Simulation summary

With r2SCAN meta-GGA, we obtain for ordered Ag2CdSn0.5Ge0.5S4 in Pm a formation energy of -0.45 eV per atom. With DFT (PBEsol), we obtain for a (0001) thin film of Bi2Ti6N (thickness: approx. 14 Å, indexing: ordered cell, substitution: As for outermost Bi) a density of states within about 0.2 eV of the Fermi level of 1.246 states/eV per atom, a spin polarisation near the Fermi level of -2.01 % and a largest spin moment on one atom of 0.426 μB. With DFT (PBEsol), we obtain for SnAl2La5 in I4/mcm a density of states within about 0.4 eV of the Fermi level of 1.186 states/eV per atom. Calculations on CrTe3Se8 in P-3m1 with rev-vdW-DF2 yield a formation energy of -0.11 eV per atom.